DFT results

* InSc₂S (R3m): PBEsol lowest optical phonon at the zone centre (negative if imaginary) 87.58 cm⁻¹
* ZnInAsTe (R3m): PET-OMat-S (machine-learned potential) lowest optical phonon at the zone centre (negative if imaginary) 40.49 cm⁻¹
* Ba2SrPd (Immm): PBEsol lowest optical phonon at the zone centre (negative if imaginary) 55.81 cm⁻¹
* VSb₃Se₈ (R-3m): rVV10 lowest optical phonon at the zone centre (negative if imaginary) 34.52 cm⁻¹
* Au₂NiMg₄ (R-3m): PBEsol lowest optical phonon at the zone centre (negative if imaginary) 55.74 cm⁻¹
* CuTlS (P4/nmm): LDA lowest optical phonon at the zone centre (negative if imaginary) 36.06 cm⁻¹
* YHf2Rh3 (P4/mmm): PET-OMat-S (machine-learned potential) lowest optical phonon at the zone centre (negative if imaginary) 51.21 cm⁻¹
* PdTiZr (P4/mmm): PBEsol lowest optical phonon at the zone centre (negative if imaginary) 88.76 cm⁻¹
* MgHgS2 (R-3m): PBEsol lowest optical phonon at the zone centre (negative if imaginary) 81.24 cm⁻¹
* Sc6SiSe3S2 (C2/m): PBEsol lowest optical phonon at the zone centre (negative if imaginary) 111.7 cm⁻¹
* Ag₂AuPt (Pmm2): EAM (force field) lowest optical phonon at the zone centre (negative if imaginary) 67.90 cm⁻¹
* Al₂NP (Cm): MACE-MPA-0+D3(BJ) (machine-learned potential) lowest optical phonon at the zone centre (negative if imaginary) 130.1 cm⁻¹